Calculated properties

La impurity in W2C [No. 162] (chemical potentials bounded by the elemental phases or spontaneous vacancy formation, competing compounds not considered) was studied in r2SCAN (remark: this method missed its lab check), where its activation energy for W-vacancy-mediated diffusion at equilibrium under W-rich conditions, referenced to the most stable site equals 3.39 eV and its equilibrium activation energy for diffusion by the W vacancy mechanism, relative to its most stable site (C-rich limit) equals 3.35 eV.